compound	system	functional	remark	quadrupole coupling C_Q of ¹⁷O [MHz]
a-InGaZnO4 at a low density of 5.24 g/cm³	O atom (bonded to 2 Ga and 1 Zn; 3.95 Å from the defect) at interstitial H (charge +1; as a hydroxyl; nearest metals In at 2.6 Å, Zn at 2.6 Å, Ga at 2.7 Å, In at 2.8 Å and Zn at 2.8 Å)	LAK on r2SCAN geometries	such values missed their lab check; a learned potential made the glass	5.07